| Formula | Space group | Case | Method | Remark | Result |
|---|---|---|---|---|---|
| cubic RuAl | Pm-3m | free-standing (100) slab, 1.04 nm thick,, thickness 7 atomic layers, two Al-terminated surfaces, plus an ordered top-side N adlayer, areal density 5.6 at./nm², T = 300 K, I ∥ [010], resolved by atomic-sphere weights | r2SCAN | - | share of the ballistic conductance (on the adsorbed N) 1.9 %; share of the ballistic conductance (layer 1 from the top, Al) 0.7 %; share of the ballistic conductance (layer 2 from the top, Ru) 22.7 %; share of the ballistic conductance (layer 3 from the top, Al) 1.4 %; share of the ballistic conductance (layer 4 from the top, Ru) 44.8 %; share of the ballistic conductance (layer 5 from the top, Al) 1.4 % |
| antipolar orthorhombic (Pbca) ZrO2 with Cd on 3.12% of the cation sites and compensating vacancies on 1.56% of the O sites | - | stress-free, one quasi-random Zr31CdO63 cell | r2SCAN | not checked against measurements | energy relative to the polar Pca21 phase -8.8 meV per formula unit |
| amorphous InGaZnO4 | - | Ga atom (bonded to 4 O; 3.75 Å from the defect) at an O vacancy (charge +2; the missing O was bonded to 3 In and 1 Ga; nearest metals In at 2.2 Å, Ga at 2.2 Å, In at 2.4 Å, In at 2.9 Å and Zn at 3.5 Å) | HSE06 on r2SCAN geometries | such values missed their lab check; a learned potential made the glass | quadrupole coupling C_Q of ⁷¹Ga -12.2 MHz |
| face-centred cubic copper (100) surface carrying one hydrogen adatom per surface cell | - | slab supercell with a 102 Å² surface area per side | PBEsol + Boltzmann transport | the same calculation in r2SCAN missed its lab check | diffuseness 1 - p of electron scattering (share of drift momentum lost, 0 if specular) 0.183; added resistivity times thickness per surface of a thick film 2.10 μΩ cm nm; diffuse-scattering cross-section per defect 18.1 Å²; rise in resistivity times thickness over the clean surface's, scaled to one defect per nm² 2.07 μΩ cm nm |
| zinc-blende SiC | - | Cd atom occupying a Si lattice site (Cd_Si), charge -2, defect conc. 1E20 cm-3, w/o free-carrier scattering | PBEsol (partly with r2SCAN force constants) + T-matrix and Boltzmann transport | the same calculation in r2SCAN missed its lab check on dopants that give free carriers; the defect's scattering is probably a little low; may not be converged in the phonon mesh; from a small supercell, whose images affect the defect strongly | lattice thermal conductivity at 300 K (with only the defect's force-constant change) 299 W/(m K) |
| amorphous InGaZnO_x (In/Ga/Zn molar ratio 5/1/3) | - | O atom (bonded to 3 In and 1 Zn; 3.23 Å from the defect) at interstitial H (charge -1; as H on metal; nearest metals In at 1.8 Å, Zn at 1.9 Å, In at 2.7 Å, Zn at 2.8 Å and Zn at 3.6 Å) | LAK on r2SCAN geometries | such values missed their lab check; a learned potential made the glass; usually not the lowest form at this charge | quadrupole coupling C_Q of ¹⁷O 1.56 MHz |
| gaseous Ga(NMe2) | - | name: (dimethylamido)gallium | r2SCAN-D4//ωB97X-D3(BJ) | this method's mean absolute error is over its lab check's limit | vertical ionization energy 7.82 eV |
| α-quartz SiO2(0001) with 9.7 geminal silanols per nm² | - | ordered monolayer of the aminosilane C10H17NSi (O-H* + R-SiMe2(NMe2) → O-SiMe2R* + HNMe2, R = phenyl), 3.25 molecules per nm², 2 per cell | optB88-vdW on rev-vdW-DF2 geometries | this kind of calculation missed its lab check; such changes were mostly too negative; includes a rearrangement of the surface | change in work function on coating (the step in the vacuum level, with no band bending) -1.48 eV |
| N vacancy close to the interface between SiO2 and the underlying Si3N4 | - | site in the amorphous Si3N4 film, 2.4 Å off interface 2, CN = 3 (Si) | r2SCAN | one site in one model; the same calculation in HSE06 missed its lab check | transition level above valence band of amorphous Si3N4 (+1/0) 1.62 eV; transition level above valence band of amorphous Si3N4 (0/-1) 2.12 eV |
| Si(001)-(2×1) with spectator H adatoms and a single Sn atom in the closest equivalent top-layer site without a direct bond to the reaction site | - | reaction Si2H6(g) → SiH3* + SiH3* (dissociative adsorption) at the two atoms of one dimer (bare Si and bare Si), 2.36 nm² slab cell | transition-state theory on HSE06-D3(BJ)//r2SCAN+rVV10 | r2SCAN+rVV10 missed its lab check on barriers | log10 of the rate of crossing the barrier in s⁻¹ (from the gas at 1 Torr, per free site, 400 °C) 2.4; log10 of the rate of crossing the barrier in s⁻¹ (from the gas at 1 Torr, per free site, 600 °C) 2.4; log10 of the rate of crossing the barrier in s⁻¹ (from the gas at 1 Torr, per free site, 800 °C) 2.4; log10 of the rate of crossing the barrier in s⁻¹ (from the gas at 1 Torr, per free site, 1000 °C) 2.5; log10 of the rate constant of crossing the barrier in s⁻¹ (from the adsorbed state, 400 °C) 8.7; log10 of the rate constant of crossing the barrier in s⁻¹ (from the adsorbed state, 600 °C) 9.7 |
| reaction MoCp2Cl2* → MoCpCl2* + (Cp)* on Mo(110) | - | - | harmonic transition-state theory on RPBE//rev-vdW-DF2 | the path may rise further; it probably has a faster way to split; only an estimate, as no saddle converged; further bonds break past the saddle | log10 of the forward rate constant in s⁻¹ (200 °C) 11.7; log10 of the forward rate constant in s⁻¹ (300 °C) 11.9; log10 of the forward rate constant in s⁻¹ (400 °C) 12.0; log10 of the backward rate constant in s⁻¹ (300 °C, per site at unit coverages) -12.1; log10 of the reaction probability per collision from the gas (300 °C) 0.0 |
| amorphous indium gallium oxide with an atomic In:Ga ratio of 1:1 | - | Ga atom (neighbours O at 1.82, 1.85 and 1.86 Å; H at 1.60 Å; nearest metal Ga at 3.05 Å; 1.6 Å from the defect) at interstitial H (charge -1; as H on metal; nearest metals Ga at 1.6 Å, In at 1.9 Å, Ga at 2.7 Å, In at 2.9 Å and Ga at 3.0 Å) | r2SCAN ΔSCF | not checked against measurements; a learned potential made the glass; usually not the lowest form at this charge; without the cell's charged background, about 0.2 eV higher per unit of positive charge | core-level Ga 2p binding-energy shift (relative to its element's mean in the defect-free film) -0.15 eV |
| silicon (100)-(2×1) with a single fluorine on each dimer atom | - | etch step (*Ge)2(*SiF)SiF + HF(g) → (*Ge)2SiF2 + *SiHF (HF breaking the Si-Si dimer bond; Ge in place of two of the site's Si neighbours), lateral cell area of 1.18 nm² | transition-state theory on rev-vdW-DF2//r2SCAN+rVV10 | r2SCAN+rVV10 missed its lab check on barriers | log10 of the rate of crossing the barrier in s⁻¹ (from the gas at 1 Torr, per free site, 25 °C) -15.7; log10 of the rate of crossing the barrier in s⁻¹ (from the gas at 1 Torr, per free site, 250 °C) -7.6; log10 of the rate of crossing the barrier in s⁻¹ (from the gas at 1 Torr, per free site, 600 °C) -3.2; log10 of the rate constant of crossing the barrier in s⁻¹ (from the adsorbed state, 25 °C) -9.6; log10 of the rate constant of crossing the barrier in s⁻¹ (from the adsorbed state, 250 °C) -0.1 |
| amorphous InGaZnO_x (In/Ga/Zn molar ratio 5/1/6) | - | O atom (bonded to 2 In and 1 Zn; 3.41 Å from the defect) at interstitial H (charge -1; as a hydroxyl; nearest metals Zn at 2.3 Å, Zn at 2.4 Å, In at 2.7 Å, In at 2.7 Å and In at 3.1 Å) | r2SCAN | such values missed their lab check; a learned potential made the glass; metals trap two of the electrons, and in HSE06 such forms are almost never as stable as charge +1; includes a lasting rearrangement of the glass | quadrupole coupling C_Q of ¹⁷O 3.04 MHz; field-gradient asymmetry η 0.60 |
| pristine Cu2O(111) | - | etch step HCl(g) → Cl (on 1 Cu) + H (on 1 O) (HCl splitting its H-Cl bond, starting over Cu and O), periodic slab with a lateral area of 1.24 nm² | r2SCAN+rVV10 | the surface is metastable, as it has a lower form | highest occupied level of the slab (before the step, relative to vacuum) -5.20 eV; lowest unoccupied level of the slab (before the step, relative to vacuum) -4.31 eV; change in the cell's outward dipole (with the products adsorbed, from the surface before the step) -0.06 e Å |
| free-standing puckered SnS ML with In at one Sn site | - | - | HSE06 | not checked against measurements | formation energy when neutral (from solid In and α-Sn) 0.46 eV |
| bond-breaking step that turns adsorbed CNH into adsorbed CN plus hydrogen adatom on Ni/Si-terminated NiSi(111) | - | - | harmonic transition-state theory on RPBE//rev-vdW-DF2 | - | log10 of the forward rate constant in s⁻¹ (200 °C) 1.9; log10 of the forward rate constant in s⁻¹ (300 °C) 3.8; log10 of the forward rate constant in s⁻¹ (400 °C) 5.2; log10 of the backward rate constant in s⁻¹ (300 °C, per site at unit coverages) -2.5 |
| β-phase Si3N4(0001) with surface densities of 6.0 nm⁻² for fluorine and 6.0 nm⁻² for NH | - | reaction Si* + F* + CH4(g) → Si(CH3)* + HF(g) at a top Si atom (originally bonded to 3 N and 1 F), lateral cell area of 1.50 nm² | HSE06-D3(BJ)//r2SCAN+rVV10 | not checked against measurements | reaction energy of the ligand's uptake 1.59 eV |
| the reactant complex of the gas-phase reaction Hf(CH3)2Cp2 + SiF(OH)(OSiH3)2 → Hf(OSiF(OSiH3)2)(CH3)2Cp + CpH | - | singlet; second reactant: a molecular model of a silanol beside a fluoride; surface modeled: silica | PW6B95-D3(BJ)//ωB97X-D3(BJ) | not checked against measurements | enthalpy at 298 K relative to the separated reactants -30.6 kJ/mol |
| gaseous Ni(CO)(NCMe) | - | name: (acetonitrile)(carbonyl)nickel | ωB97M-V//ωB97X-D3(BJ) | not checked against measurements | adiabatic ionization energy 5.95 eV |
| gas-phase dissociation SiMe3 → SiMe2 + CH3 | - | - | B2GP-PLYP-D3(BJ)//ωB97X-D3(BJ) | not checked against measurements | bond dissociation energy at 0 K 2.69 eV |
| zinc-blende AlAs | F-43m | vacancy on Al's site, charge -3, no free-carrier scattering | PBEsol (partly with r2SCAN force constants) + T-matrix and Boltzmann transport | the same calculation in r2SCAN missed its lab check on dopants that give free carriers; the defect's scattering is probably a little low; the change in the bonds probably reaches beyond the atoms calculated; a lower structure may have been missed; this charge state may not be the stable one | lattice thermal conductivity at 300 K (1e17 defects/cm³) 70.2 W/(m K); lattice thermal conductivity at 300 K (1e18 defects/cm³) 67.4 W/(m K); lattice thermal conductivity at 300 K (1e19 defects/cm³) 51.8 W/(m K); lattice thermal conductivity at 300 K (1e20 defects/cm³) 23.7 W/(m K); lattice thermal conductivity at 300 K (1e21 defects/cm³) 8.07 W/(m K) |
| the gas-phase silylation SiH3N(CH3)2 + SiH2Cl2 → SiH3SiHCl2 + HN(CH3)2 | - | - | transition-state theory with Eckart tunneling on PBE0-D3(BJ)//ωB97X-D3(BJ) | not checked against measurements | log10 of the rate constant in cm³ molecule⁻¹ s⁻¹ (100 °C, high-pressure limit) -32.3; log10 of the rate constant in cm³ molecule⁻¹ s⁻¹ (200 °C, high-pressure limit) -28.6; log10 of the rate constant in cm³ molecule⁻¹ s⁻¹ (300 °C, high-pressure limit) -26.2; log10 of the rate constant in cm³ molecule⁻¹ s⁻¹ (400 °C, high-pressure limit) -24.5 |
| H atom loss from gaseous C2H6 to form C2H5 | - | parent molecule: ethane | PBE0-D3(BJ)//ωB97X-D3(BJ) | not checked against measurements | bond dissociation energy at 0 K 4.12 eV |